Computed values

Within r2SCAN+rVV10, an F-decorated MoS2 single layer, 8.6 F adatoms per nm² (1.40 nm² cell) (remark: a rebuilt layer, which a real surface needn't reach) is found to have a mean d(Mo–S) of intact back bonds, pre-modification, surface Mo receiving 1 added F of 2.403 Å and a mean bond distance from surface Mo carrying 1 added F to its back-bonded S neighbours, intact bonds, after modification of 2.401 Å.